{"formula": "beta1-K₂UF₆", "case": "Ca-for-K substitution, 25% Ca", "xc": "hybrid DFT (HSE06)", "computed width of the largest electronic gap close to EF [eV]": 4.279, "computed HOMO-LUMO gap [eV]": 0.000, "net spin magnetic moment per cell [Bohr magnetons]": 5, "largest atomic spin magnetic moment [Bohr magnetons]": 2.148}
{"formula": "Ca₂MnI₆", "case": "Co-for-Mn substitution in a sheet, 1 in 4", "xc": "hybrid DFT (HSE06)", "CBM depth below vacuum [eV]": 3.88}
{"formula": "V3Te2", "sg": "I4/mmm", "case": "S substituting for Te, 1 in 10", "xc": "r2SCAN+D3(BJ)", "substitution energy [eV]": -1.39}
{"formula": "Zr₄TiIn₃", "sg": "I4/mmm, tetragonal", "case": "(100) surface plane, 8.7 Å film", "xc": "hybrid DFT (HSE06)", "computed bandgap [eV]": 0.00}
{"formula": "TiSn₃S₆Se₂", "sg": "R3̄m, rhombohedral", "case": "neutral missing S atom, 24-atom cell, from the pure elements", "xc": "DFT-PBEsol", "ΔEf [eV]": 0.95}
{"formula": "Co₃Pd₂", "sg": "P3m1, trigonal", "case": "Ag-for-Pd substitution (site 2 of 4), 8.33% Ag", "xc": "OFR2", "near-Fermi-level density of states (DOS, window half-width ≈ 0.4 eV) [states/eV per atom]": 0.930, "electron spin polarization in an energy window around EF [%]": -65.23, "net spin magnetic moment per cell [Bohr magnetons]": 35.82, "largest atomic spin magnetic moment [Bohr magnetons]": 1.989}
{"formula": "La7Zr", "sg": "Fm-3m", "case": "Lu substituting for La (next to 12 La), 1 in 28", "xc": "DFT (LDA)", "near-Fermi-level density of states (DOS, window half-width ≈ 0.4 eV) [states/eV per atom]": 1.628}
{"formula": "CdCl2-type CdBr₂", "sg": "R3̄m, rhombohedral", "case": "two-dimensional (2D) nanosheet, 2 layers", "xc": "r2SCAN+D3(BJ)", "ionization potential (IP) [eV]": 7.58}
{"formula": "HfTiZr₂Se₂Te₆", "sg": "P1, triclinic", "xc": "DFT (r2SCAN)", "near-Fermi-level density of states (DOS, window half-width ≈ 0.4 eV) [states/eV per atom]": 0.271}
{"formula": "MnFe2Co3", "sg": "P4/mmm", "xc": "DFT (r2SCAN)", "computed bandgap [eV]": 0.00}
{"formula": "Ba2PdAu6Si", "sg": "R-3m", "case": "neutral Ba vacancy, 30-atom cell, from the pure elements", "xc": "r2SCAN+D3(BJ)-ATM", "ΔEf [eV]": 3.57}
{"formula": "Mo₃ReS₄Se₄", "sg": "P3m1, trigonal", "case": "I-for-Se substitution (site 3 of 4), 1 in 12", "xc": "TM", "remark": "doubtful: it includes the strain energy of another functional's geometry", "substitution energy [eV]": 1.61}
{"formula": "HgZn2Te3", "sg": "Cc", "case": "(010) surface, 13.2 Å film", "xc": "HSEsol", "remark": "doubtful: it includes the strain energy of another functional's geometry", "γ_surf [J/m^2]": 0.26}
{"formula": "HfZrMoRh", "sg": "P4mm", "xc": "hybrid DFT (HSE06)", "near-Fermi-level density of states (DOS, window half-width ≈ 0.4 eV) [states/eV per atom]": 0.615}
{"formula": "In₅As₂Sb₃", "sg": "Cm, monoclinic", "case": "neutral H in an interstitial position, 30-atom cell, from the pure elements", "xc": "DFT (LDA)", "remark": "doubtful: it includes the strain energy of another functional's geometry", "ΔEf [eV]": 0.81}
{"formula": "Hf₂Ta₂TeSe", "sg": "Imma, orthorhombic", "xc": "rVV10", "near-Fermi-level density of states (DOS, window half-width ≈ 0.4 eV) [states/eV per atom]": 0.633, "mixing energy relative to HfTaSe and HfTaTe in the P4/nmm structure [meV/atom]": 1.230}